Computed values

Q: What does r2SCAN give for Ti at the Y position in LaRu2YZn (Cm) (sublattice concentration 1/6)?
A: The energy of substitution is 0.8 eV.

Task: estimate the r2SCAN result for W substituting for Pt (site 1 of 2) in Pt3Al (I4/mcm) (1 in 24).
Answer: energy of substitution 1.4 eV

Q: What does HSE06 give for Mn at the vanadium position (12-fold site) in B4Mo3V3 (C2) (sublattice concentration 1/9) (remark: doubtful: it includes the strain energy of another functional's geometry)?
A: The energy of substitution is 1.1 eV.

Q: What does LDA give for Cl at the I position (2-fold site) in Bi6I12PbPt (R-3) (sublattice concentration 1/24) (remark: doubtful: it includes the strain energy of another functional's geometry)?
A: The energy of substitution is -0.3 eV.

Task: estimate the rMS-RPBEl result for As at the Te position (site 3 of 3) in Hg5SSeTe3 (Cm) (sublattice concentration 1/9) (remark: doubtful: it includes the strain energy of another functional's geometry).
Answer: energy of substitution 0.8 eV

Task: estimate the mBEEF result for Zr at the Sc position (8-fold site) in Ni2PtSc3 (P4/mmm) (sublattice concentration 1/12) (remark: doubtful: it includes the strain energy of another functional's geometry).
Answer: energy of substitution 0.1 eV

Q: What does SOGGA give for Ag at the Mg position (site 1 of 3) in CdMg3S8Zn4 (P3m1) (sublattice concentration 1/9) (remark: doubtful: it includes the strain energy of another functional's geometry)?
A: The energy of substitution is 3.6 eV.

Q: What does rVV10 give for Hg at the In position (site 1 of 2) in In2MgSe4 (I-4) (sublattice concentration 1/10) (remark: doubtful: it includes the strain energy of another functional's geometry)?
A: The energy of substitution is 2.0 eV.